Within PBEsol on r²SCAN geometries, dissolved Sn in TaN (tantalum mononitride) [#189] (Δμ_i ≤ 0 and vacancy E_f ≥ 0 as the only bounds on the rich limits, no limits from other compounds) (remark: not checked against measurements; may not be converged with the cell's size; this route is in doubt) is found to have an equilibrium activation energy of diffusion as an interstitial, from its most stable site (Ta-rich) of 10.53 eV and an equilibrium activation energy of diffusion as an interstitial, from its most stable site (N-rich) of 13.22 eV. Dissolved V in ZrSi2 [Cmcm] (rich limits set by the pure elements or spontaneous vacancies, ignoring other compounds) was studied in optB86b-vdW on r²SCAN geometries (remark: not checked against measurements), where its equilibrium activation energy of diffusion as an interstitial, from its most stable site (Zr-rich) equals 3.74 eV and its equilibrium activation energy of diffusion as an interstitial, from its most stable site (Si-rich) equals 4.06 eV. Within DFT-r2SCAN, dissolved Cr in W [Pm-3n] (remark: this method missed its lab check) is found to have an equilibrium activation energy of diffusion as an interstitial, from its most stable site of 6.32 eV. Within DFT-r2SCAN, dissolved Be in Ta₂C (tantalum hemicarbide) [#164] (Δμ_i ≤ 0 and vacancy E_f ≥ 0 as the only bounds on the rich limits, no limits from other compounds) (remark: not checked against measurements) is found to have an equilibrium activation energy of diffusion as an interstitial, from its most stable site (Ta-rich) of 4.00 eV and an equilibrium activation energy of diffusion as an interstitial, from its most stable site (C-rich) of 3.30 eV. Dissolved Re in MoP (molybdenum phosphide) [#187] (Δμ_i ≤ 0 and vacancy E_f ≥ 0 as the only bounds on the rich limits, no limits from other compounds) was studied in optB86b-vdW on r²SCAN geometries (remark: not checked against measurements), where its equilibrium activation energy of diffusion as an interstitial, from its most stable site (Mo-rich) equals 7.19 eV and its equilibrium activation energy of diffusion as an interstitial, from its most stable site (P-rich) equals 8.56 eV. Within PBEsol on r²SCAN geometries, dissolved Rh in NiSi₂ (nickel disilicide) [#225] (Δμ_i ≤ 0 and vacancy E_f ≥ 0 as the only bounds on the rich limits, no limits from other compounds) (remark: not checked against measurements) is found to have an equilibrium activation energy of diffusion as an interstitial, from its most stable site (Ni-rich) of 4.34 eV and an equilibrium activation energy of diffusion as an interstitial, from its most stable site (Si-rich) of 4.66 eV. Within optB86b-vdW on r²SCAN geometries, dissolved Ta in NbN (niobium mononitride) [#187] (Δμ_i ≤ 0 and vacancy E_f ≥ 0 as the only bounds on the rich limits, no limits from other compounds) (remark: not checked against measurements; the whole cell distorts, so it may depend on the cell's size; this route is in doubt) is found to have an equilibrium activation energy of diffusion as an interstitial, from its most stable site (Nb-rich) of 13.90 eV and an equilibrium activation energy of diffusion as an interstitial, from its most stable site (N-rich) of 16.57 eV. Dissolved Ni in Mo3Si [Pm-3n] (rich limits set by the pure elements or spontaneous vacancies, ignoring other compounds) was studied in DFT-r2SCAN (remark: not checked against measurements), where its equilibrium activation energy of diffusion as an interstitial, from its most stable site (Mo-rich) equals 5.33 eV and its equilibrium activation energy of diffusion as an interstitial, from its most stable site (Si-rich) equals 4.34 eV. Within optB86b-vdW on r²SCAN geometries, dissolved Cr in NiSi (nickel monosilicide) [#62] (Δμ_i ≤ 0 and vacancy E_f ≥ 0 as the only bounds on the rich limits, no limits from other compounds) (remark: not checked against measurements) is found to have an equilibrium activation energy of diffusion as an interstitial, from its most stable site (Ni-rich) of 3.41 eV and an equilibrium activation energy of diffusion as an interstitial, from its most stable site (Si-rich) of 4.27 eV. Dissolved Ir in Ta (tantalum metal) [#136] was studied in optB86b-vdW on r²SCAN geometries (remark: the same calculation in r2SCAN missed its lab check), where its equilibrium activation energy of diffusion as an interstitial, from its most stable site equals 4.35 eV. Dissolved Sb in TiSi₂ (titanium disilicide) [#63] (Δμ_i ≤ 0 and vacancy E_f ≥ 0 as the only bounds on the rich limits, no limits from other compounds) was studied in RPBE on r²SCAN geometries (remark: not checked against measurements), where its equilibrium activation energy of diffusion as an interstitial, from its most stable site (Ti-rich) equals 7.22 eV and its equilibrium activation energy of diffusion as an interstitial, from its most stable site (Si-rich) equals 6.53 eV. Dissolved Ru in Ti (titanium) [#194] was studied in RPBE on r²SCAN geometries (remark: the same calculation in r2SCAN missed its lab check), where its equilibrium activation energy of diffusion as an interstitial, from its most stable site equals 1.66 eV. Within optB86b-vdW on r²SCAN geometries, dissolved Rh in WC [P-6m2] (rich limits set by the pure elements or spontaneous vacancies, ignoring other compounds) (remark: not checked against measurements) is found to have an equilibrium activation energy of diffusion as an interstitial, from its most stable site (W-rich) of 9.41 eV and an equilibrium activation energy of diffusion as an interstitial, from its most stable site (C-rich) of 9.90 eV. Within DFT-r2SCAN, dissolved Zn in HfB2 [P6/mmm] (rich limits set by the pure elements or spontaneous vacancies, ignoring other compounds) (remark: not checked against measurements; may not be converged with the cell's size; this route is in doubt) is found to have an equilibrium activation energy of diffusion as an interstitial, from its most stable site (Hf-rich) of 10.55 eV and an equilibrium activation energy of diffusion as an interstitial, from its most stable site (B-rich) of 10.57 eV. Within RPBE on r²SCAN geometries, dissolved Ta in W2C [P-31m] (rich limits set by the pure elements or spontaneous vacancies, ignoring other compounds) (remark: not checked against measurements) is found to have an equilibrium activation energy of diffusion as an interstitial, from its most stable site (W-rich) of 8.18 eV and an equilibrium activation energy of diffusion as an interstitial, from its most stable site (C-rich) of 8.24 eV. Within PBEsol on r²SCAN geometries, dissolved Pt in V₂N (divanadium nitride) [#162] (Δμ_i ≤ 0 and vacancy E_f ≥ 0 as the only bounds on the rich limits, no limits from other compounds) (remark: not checked against measurements) is found to have an equilibrium activation energy of diffusion as an interstitial, from its most stable site (V-rich) of 4.20 eV and an equilibrium activation energy of diffusion as an interstitial, from its most stable site (N-rich) of 5.88 eV.